Simulation summary

HSE06-D3(BJ)//r2SCAN+rVV10 run on α-cristobalite SiO2(101) with a single-silanol density of 4.9 nm⁻², reaction O-Al(OMe)2* + H2O → O-Al(OH)(OMe)* + MeOH (co-reactant's ligand exchange; following O-H* + Al(OMe)3 → O-Al(OMe)2* + MeOH; the grafted Al is bonded to one O and one OH of the surface), 1.63 nm² cell finished: slab LUMO energy relative to vacuum after the reaction step (any gaseous product removed) = -1.72 eV